Relaxed structures from a DFT study of NiI2 adsorbed on Ni/Si-terminated NiSi(010) (axes b < a < c)

They can include metastable forms and reference structures, such as a clean host or a free molecule. Learned potentials proposed many of the starting structures, and made any amorphous part.

A slab (I2Ni41Si40), relaxed in rev-vdW-DF2 with the first 32 atoms held:
83
Lattice="11.2008 0 0 -5.6004 10.3126 0 0 0 22.5" pbc="T T F"
Ni 1.742 0.04 6
Ni 7.342 0.04 6
Si -0.473 0.931 6
Si 5.128 0.931 6
Ni 1.058 2.618 6
Ni 6.659 2.618 6
Si 3.273 3.509 6
Si 8.873 3.509 6
Ni 1.742 5.196 6
Ni 7.343 5.196 6
Si -0.473 6.087 6
Si 5.128 6.087 6
Ni 1.058 7.774 6
Ni 6.659 7.774 6
Si -2.328 8.666 6
Si 3.273 8.666 6
Si 2.328 1.647 7.682
Si 7.928 1.647 7.682
Ni -1.058 2.538 7.682
Ni 4.542 2.538 7.682
Si 0.473 4.225 7.682
Si 6.073 4.225 7.682
Ni -1.742 5.117 7.682
Ni 3.858 5.117 7.682
Si -3.273 6.803 7.682
Si 2.328 6.803 7.682
Ni -1.058 7.695 7.682
Ni 4.542 7.695 7.682
Si 0.473 9.382 7.682
Si 6.073 9.382 7.682
Ni -1.742 10.273 7.682
Ni 3.858 10.273 7.682
Ni 7.358 0.052 9.336
Si 5.162 0.937 9.322
Ni 1.038 2.63 9.348
Si 3.235 3.519 9.321
Si 5.152 6.094 9.328
Ni 6.668 7.772 9.348
Si 3.265 8.69 9.342
Ni 1.743 0.052 9.382
Si -0.486 0.946 9.363
Ni 6.673 2.647 9.384
Si 8.882 3.513 9.359
Ni 1.725 5.212 9.393
Ni 7.357 5.2 9.354
Si -0.472 6.08 9.36
Ni 1.045 7.783 9.363
Si -2.335 8.649 9.355
Ni 4.54 2.556 10.933
Si 2.378 1.707 11.019
Ni 3.856 5.145 10.961
Si 2.349 6.835 11.034
Ni 4.52 7.707 10.978
Si 6.068 9.336 10.995
Si 0.454 9.384 11.013
Ni -1.718 10.273 10.971
Si 7.884 1.583 11.051
Ni -1.097 2.53 11.089
Si 0.508 4.143 11.091
Si 6.039 4.301 11.057
Ni -1.704 5.088 11.058
Si -3.286 6.743 11.07
Ni -1.086 7.671 11.067
Ni 3.886 10.291 11.094
Ni 1.799 0.07 12.455
Ni 6.508 2.629 12.52
Ni 7.304 0.042 12.596
Si -0.267 0.897 12.59
Si 8.547 3.478 12.555
Ni 1.815 5.214 12.571
Si -0.286 6.192 12.639
Ni 6.623 7.812 12.562
Ni 1.121 7.872 12.577
Si -2.421 8.647 12.643
Si 5.145 0.841 12.684
Ni 1.211 2.646 12.714
Si 3.372 3.511 12.68
Ni 7.204 5.287 12.742
Si 5.041 6.125 12.712
Si 3.255 8.641 12.716
Ni -0.687 4.141 13.367
I -2.31 5.629 14.854
I -0.269 2.106 15.04

A slab (I2Ni41Si40), relaxed in rev-vdW-DF2 with the first 32 atoms held:
83
Lattice="11.2008 0 0 -5.6004 10.3126 0 0 0 22.5" pbc="T T F"
Ni 1.742 0.04 6
Ni 7.342 0.04 6
Si -0.473 0.931 6
Si 5.128 0.931 6
Ni 1.058 2.618 6
Ni 6.659 2.618 6
Si 3.273 3.509 6
Si 8.873 3.509 6
Ni 1.742 5.196 6
Ni 7.343 5.196 6
Si -0.473 6.087 6
Si 5.128 6.087 6
Ni 1.058 7.774 6
Ni 6.659 7.774 6
Si -2.328 8.666 6
Si 3.273 8.666 6
Si 2.328 1.647 7.682
Si 7.928 1.647 7.682
Ni -1.058 2.538 7.682
Ni 4.542 2.538 7.682
Si 0.473 4.225 7.682
Si 6.073 4.225 7.682
Ni -1.742 5.117 7.682
Ni 3.858 5.117 7.682
Si -3.273 6.803 7.682
Si 2.328 6.803 7.682
Ni -1.058 7.695 7.682
Ni 4.542 7.695 7.682
Si 0.473 9.382 7.682
Si 6.073 9.382 7.682
Ni -1.742 10.273 7.682
Ni 3.858 10.273 7.682
Si -0.434 0.947 9.32
Ni 6.641 2.629 9.341
Si 8.825 3.5 9.314
Ni 1.761 5.211 9.347
Si -0.427 6.116 9.309
Ni 1.064 7.799 9.343
Ni 1.752 0.039 9.352
Ni 7.339 0.051 9.397
Si 5.137 0.93 9.353
Ni 1.08 2.643 9.383
Si 3.278 3.522 9.352
Ni 7.325 5.205 9.353
Si 5.125 6.083 9.362
Ni 6.648 7.782 9.366
Si -2.317 8.677 9.351
Si 3.262 8.653 9.361
Ni -1.735 5.13 10.88
Ni 9.457 0.016 10.951
Si 2.341 1.6 11.042
Ni 4.527 2.534 11.035
Ni -1.07 2.568 10.959
Si 0.468 4.278 11.043
Si -3.253 6.809 11.006
Ni -1.058 7.695 11.038
Si 6.025 9.372 11.025
Si 7.919 1.73 11.072
Si 6.099 4.183 11.076
Ni 3.879 5.108 11.051
Si 2.291 6.765 11.073
Ni 4.505 7.666 11.066
Si 0.51 9.306 11.089
Ni -1.699 10.262 11.052
Ni 1.005 2.634 12.516
Ni 7.42 5.252 12.549
Ni 6.659 7.795 12.549
Ni 1.701 0.049 12.565
Ni 7.391 0.093 12.55
Si -0.443 0.899 12.646
Si 5.303 0.947 12.582
Si 3.108 3.478 12.61
Si -0.546 6.032 12.643
Si 3.227 8.713 12.605
Si 8.932 3.544 12.659
Ni 1.629 5.242 12.737
Si 5.235 6.055 12.692
Ni 1.065 7.759 12.723
Si -2.427 8.635 12.667
Ni 6.752 2.716 12.772
Ni 3.802 4.984 14.06
I 5.603 3.585 15.05
I 2.153 6.65 14.986

A slab (I2Ni41Si40), relaxed in rev-vdW-DF2 with the first 32 atoms held:
83
Lattice="11.2008 0 0 -5.6004 10.3126 0 0 0 22.5" pbc="T T F"
Ni 1.742 0.04 6
Ni 7.342 0.04 6
Si -0.473 0.931 6
Si 5.128 0.931 6
Ni 1.058 2.618 6
Ni 6.659 2.618 6
Si 3.273 3.509 6
Si 8.873 3.509 6
Ni 1.742 5.196 6
Ni 7.343 5.196 6
Si -0.473 6.087 6
Si 5.128 6.087 6
Ni 1.058 7.774 6
Ni 6.659 7.774 6
Si -2.328 8.666 6
Si 3.273 8.666 6
Si 2.328 1.647 7.682
Si 7.928 1.647 7.682
Ni -1.058 2.538 7.682
Ni 4.542 2.538 7.682
Si 0.473 4.225 7.682
Si 6.073 4.225 7.682
Ni -1.742 5.117 7.682
Ni 3.858 5.117 7.682
Si -3.273 6.803 7.682
Si 2.328 6.803 7.682
Ni -1.058 7.695 7.682
Ni 4.542 7.695 7.682
Si 0.473 9.382 7.682
Si 6.073 9.382 7.682
Ni -1.742 10.273 7.682
Ni 3.858 10.273 7.682
Ni 1.767 0.048 9.348
Si -0.429 0.943 9.318
Si 8.854 3.518 9.33
Si -0.465 6.113 9.344
Ni 1.043 7.789 9.335
Si 3.238 8.669 9.322
Ni 7.328 0.067 9.384
Si 5.122 0.936 9.359
Ni 1.08 2.639 9.394
Ni 6.647 2.626 9.352
Si 3.277 3.501 9.363
Ni 1.758 5.201 9.364
Ni 7.336 5.19 9.35
Si 5.138 6.071 9.355
Ni 6.659 7.791 9.381
Si -2.313 8.676 9.366
Ni 3.86 10.296 10.925
Ni -1.056 2.563 10.962
Si 0.448 4.259 11.033
Ni -1.719 5.133 10.985
Si -3.275 6.758 11
Si 2.347 6.809 11.013
Ni 4.518 7.692 10.97
Si 6.02 9.441 11.018
Si 2.295 1.565 11.091
Si 7.96 1.726 11.057
Ni 4.509 2.509 11.061
Si 6.087 4.166 11.071
Ni 3.888 5.097 11.067
Ni -1.087 7.709 11.101
Si 0.516 9.315 11.052
Ni -1.702 10.265 11.087
Ni 7.496 0.049 12.517
Ni 6.596 7.809 12.461
Si 5.456 0.9 12.553
Ni 0.989 2.639 12.567
Si 3.094 3.62 12.65
Ni 7.377 5.232 12.568
Ni 1.681 5.294 12.575
Si 5.221 6.072 12.643
Ni 1.101 7.779 12.599
Si -2.537 8.632 12.594
Ni 1.583 0.066 12.712
Si 10.626 0.936 12.677
Ni 6.794 2.713 12.746
Si 8.958 3.544 12.716
Si -0.45 6.063 12.724
Si 3.262 8.576 12.689
Ni 3.487 1.562 13.363
I 5.116 3.063 14.853
I -2.498 9.848 15.04

A slab (I2Ni41Si40), relaxed in rev-vdW-DF2 with the first 32 atoms held:
83
Lattice="11.2008 0 0 -5.6004 10.3126 0 0 0 22.5" pbc="T T F"
Ni 1.742 0.04 6
Ni 7.342 0.04 6
Si -0.473 0.931 6
Si 5.128 0.931 6
Ni 1.058 2.618 6
Ni 6.659 2.618 6
Si 3.273 3.509 6
Si 8.873 3.509 6
Ni 1.742 5.196 6
Ni 7.343 5.196 6
Si -0.473 6.087 6
Si 5.128 6.087 6
Ni 1.058 7.774 6
Ni 6.659 7.774 6
Si -2.328 8.666 6
Si 3.273 8.666 6
Si 2.328 1.647 7.682
Si 7.928 1.647 7.682
Ni -1.058 2.538 7.682
Ni 4.542 2.538 7.682
Si 0.473 4.225 7.682
Si 6.073 4.225 7.682
Ni -1.742 5.117 7.682
Ni 3.858 5.117 7.682
Si -3.273 6.803 7.682
Si 2.328 6.803 7.682
Ni -1.058 7.695 7.682
Ni 4.542 7.695 7.682
Si 0.473 9.382 7.682
Si 6.073 9.382 7.682
Ni -1.742 10.273 7.682
Ni 3.858 10.273 7.682
Si -0.434 0.944 9.32
Ni 6.642 2.629 9.342
Si 8.825 3.501 9.314
Ni 1.76 5.21 9.348
Si -0.427 6.115 9.31
Ni 1.064 7.799 9.343
Ni 1.751 0.039 9.352
Ni 7.34 0.05 9.396
Si 5.138 0.932 9.352
Ni 1.079 2.643 9.382
Si 3.276 3.522 9.352
Ni 7.325 5.205 9.352
Si 5.125 6.084 9.361
Ni 6.649 7.782 9.368
Si -2.318 8.678 9.35
Si 3.261 8.652 9.361
Ni -1.734 5.129 10.883
Ni 9.458 0.013 10.952
Si 2.337 1.601 11.044
Ni 4.524 2.535 11.037
Ni -1.069 2.566 10.955
Si 0.468 4.277 11.046
Ni 3.876 5.109 11.049
Si -3.252 6.807 11.007
Ni -1.059 7.695 11.034
Si 6.027 9.371 11.029
Ni -1.702 10.264 11.045
Si 7.921 1.726 11.072
Si 6.097 4.183 11.075
Si 2.288 6.765 11.076
Ni 4.505 7.666 11.066
Si 0.508 9.308 11.087
Ni 7.39 0.091 12.55
Ni 1.003 2.634 12.523
Ni 6.661 7.793 12.549
Ni 1.701 0.049 12.57
Si 5.3 0.943 12.58
Si 3.103 3.485 12.608
Ni 7.422 5.248 12.55
Si -0.554 6.036 12.647
Si 3.225 8.709 12.607
Si -0.446 0.898 12.65
Si 8.929 3.536 12.656
Ni 1.623 5.246 12.744
Si 5.236 6.054 12.688
Ni 1.059 7.761 12.722
Si -2.425 8.636 12.667
Ni 6.747 2.713 12.768
Ni 3.803 4.99 14.06
I 5.601 3.585 15.049
I 2.147 6.653 14.986

A slab (I2Ni41Si40), relaxed in rev-vdW-DF2 with the first 32 atoms held:
83
Lattice="11.2008 0 0 -5.6004 10.3126 0 0 0 22.5" pbc="T T F"
Ni 1.742 0.04 6
Ni 7.342 0.04 6
Si -0.473 0.931 6
Si 5.128 0.931 6
Ni 1.058 2.618 6
Ni 6.659 2.618 6
Si 3.273 3.509 6
Si 8.873 3.509 6
Ni 1.742 5.196 6
Ni 7.343 5.196 6
Si -0.473 6.087 6
Si 5.128 6.087 6
Ni 1.058 7.774 6
Ni 6.659 7.774 6
Si -2.328 8.666 6
Si 3.273 8.666 6
Si 2.328 1.647 7.682
Si 7.928 1.647 7.682
Ni -1.058 2.538 7.682
Ni 4.542 2.538 7.682
Si 0.473 4.225 7.682
Si 6.073 4.225 7.682
Ni -1.742 5.117 7.682
Ni 3.858 5.117 7.682
Si -3.273 6.803 7.682
Si 2.328 6.803 7.682
Ni -1.058 7.695 7.682
Ni 4.542 7.695 7.682
Si 0.473 9.382 7.682
Si 6.073 9.382 7.682
Ni -1.742 10.273 7.682
Ni 3.858 10.273 7.682
Ni 1.743 0.047 9.35
Si 5.141 0.931 9.349
Si 3.243 3.508 9.33
Ni 1.735 5.207 9.344
Si 5.143 6.122 9.332
Ni 1.059 7.785 9.34
Ni 6.662 7.797 9.338
Si -2.343 8.673 9.334
Ni 7.352 0.049 9.363
Si -0.466 0.927 9.362
Ni 1.048 2.622 9.391
Ni 6.669 2.629 9.382
Si 8.87 3.532 9.352
Ni 7.351 5.218 9.387
Si -0.47 6.075 9.352
Si 3.273 8.672 9.354
Ni 4.508 2.533 10.986
Ni -1.074 2.576 11.036
Si 6.007 4.245 11.002
Si 0.469 4.253 11.047
Ni 3.847 5.146 10.95
Si 2.318 6.825 11.031
Ni -1.05 7.689 10.964
Ni 4.518 7.697 11.048
Si 0.479 9.367 11.034
Ni -1.737 10.246 11.019
Ni 3.896 10.258 11.043
Si 2.353 1.601 11.063
Si 7.95 1.621 11.061
Ni -1.715 5.143 11.105
Si -3.275 6.841 11.066
Si 6.122 9.319 11.067
Si -0.313 0.981 12.533
Ni 1.131 2.693 12.545
Ni 6.583 2.669 12.498
Ni 7.288 5.229 12.541
Ni 7.33 0.076 12.607
Si 5.203 0.889 12.627
Ni 1.761 5.253 12.58
Ni 1.059 7.821 12.598
Ni 1.793 0.021 12.685
Si 3.263 3.543 12.654
Si 8.718 3.483 12.651
Si -0.391 6.108 12.713
Si 5.159 6.058 12.658
Ni 6.712 7.784 12.733
Si -2.287 8.574 12.685
Si 3.19 8.63 12.726
Ni 9.495 0.029 13.967
I 6.087 9.241 14.88
I 9.288 2.37 15.064
